DFT results

Task: estimate the r2SCAN+U result for Na3CeY2O6 [C2/m].
Answer: ⟨V_Bader⟩(Na) 8.7 Å^3, ⟨V_Bader⟩(Ce) 18.0 Å^3, ⟨V_Bader⟩(Y) 12.6 Å^3 and ⟨V_Bader⟩(O) 17.2 Å^3

Task: estimate the DFT-r2SCAN result for DyYN2 [P4/mmm].
Answer: electron density-of-states effective mass 0.59 m_0, effective density of states at the conduction band edge at 300 K 1.1e+19 per cm³, splitting between the lowest and second-lowest conduction bands 0.00 eV, hole eff. mass 0.49 m_0, density-of-states mass md* for holes 1.2 m_0 and 300 K effective density of valence-band states NV 3.2e+19 per cm³